Simulation summary

Compound	Symmetry	Case	Method	Remark	Result
MnFe4B2P	Fmmm, No. 69	Cr_Mn, 1/4 substitution	HISS	-	density of states within about 0.4 eV of the Fermi energy 0.246 states/eV per atom; degree of spin polarisation around E_F -17.13 %; total magnetic moment per cell 48.74 μ_B; largest local spin magnetic moment μ_spin 3.261 μ_B
InGa3Al2N6	P3m1, No. 156	Cd_Ga (site 1 of 3), 1/12 substitution	r²SCAN	-	unit cell dimension a 3.224 angstrom; c 15.86 angstrom; doped-site bond distance d_avg, averaged over the 4 nearest neighbours 2.172 angstrom; per-atom volume change ΔV/V_0 1.315 %
LaGaAl3(100) slab	I4mm, No. 107	6.4 Å thick layer	r²SCAN	-	surface energy γ 0.97 J m⁻²
Ba2AgIn7	P-4m2, No. 115	V_In[0] (site 1 of 5), 30-site supercell, all Δμ = 0 relative to the elemental phases	HSE06	doubtful: it includes the strain energy of another functional's geometry	ΔE_f 0.94 eV
Y2SiSe	R-3m, No. 166	-	GGA-PBEsol	-	formation energy per atom -1.37 eV/atom
Ba2PtSi	Amm2, No. 38	Sr_Ba (next to 6 Ba, 3 Pt and 4 Si), 1/16 substitution	r²SCAN	-	density of states within about 0.4 eV of the Fermi energy 0.566 states/eV per atom
TaV2Ga	P4/mmm, No. 123	Si_Ga, 1/8 substitution	GGA-PBEsol	-	density of states within about 0.4 eV of the Fermi energy 0.833 states/eV per atom
Ta4Mo	I4/m	(100) surface, 18.2 Å film	r²SCAN	-	mean nearest-neighbor separation 2.734 angstrom; distance between the top and bottom atomic planes of the slab 17.19 angstrom; minimum distance between any two atoms 2.684 angstrom